Calculated properties

## pyrrole adsorbed on bare NiAl(110), coverage 1.08 per nm², intact
r2SCAN+rVV10 results
shortest nonbonded distance from adsorbate C to surface Al: 3.07 Å